Calculated properties

Crystal  Case  Method  Remark  Adsorption energy penalty vs. the clean surface (positive = weaker binding) [eV]
HCOO/Ru(0001) with 2.5 acac nm⁻² preadsorbed  1.59 nm² cell, acac: acetylacetonate  r²SCAN+rVV10//rev-vdW-DF2  the same calculation in rev-vdW-DF2 missed its lab check on clean surfaces; the clean surface's cell may differ in width  -0.07
MoCp(CO)2(NO) adsorbed on Mo(321) precovered with 10.8 NH per nm²  1.67 nm² cell  optB88-vdW//rev-vdW-DF2  the same calculation in rev-vdW-DF2 missed its lab check on clean surfaces; the surface itself rearranges; an adsorbed state may be short-lived; it may split as it lands; it binds differently on the clean surface  4.22
adsorbed H atom on H-precovered Rh(211), precoverage 10.1 × 10¹⁴ cm⁻²  cell cross-section 1.78 nm^2  optB88-vdW//rev-vdW-DF2  the same calculation in rev-vdW-DF2 missed its lab check on clean surfaces; the clean surface's cell may differ in width  0.18
N₂H₄ coadsorbed with EtCp on Ir(111) (EtCp preadsorbed at 1.2 nm⁻²)  cell cross-section 1.61 nm^2  rev-vdW-DF2  this method missed its lab check on clean surfaces; the clean surface's cell may differ in width  0.33